{"compound": "Zr₂Ru₃NiSi₂Ge", "space_group": "Amm2", "method": "WC", "remark": "doubtful: it includes the strain energy of another functional's geometry", "formation energy per atom [eV per atom]": -0.6}
{"compound": "InB₄N₅", "space_group": "Imm2", "method": "RPA@r2SCAN", "formation energy per atom [eV per atom]": -0.6}
{"compound": "ZrSnS₂Se₂", "space_group": "Cm", "method": "PET-MAD-S 1.6 (machine-learned potential)", "formation energy per atom [eV per atom]": -1.0}
{"compound": "Ru3Ga2B2", "space_group": "Cmmm", "method": "PET-MAD-S 1.6 (machine-learned potential)", "formation energy per atom [eV per atom]": -0.3}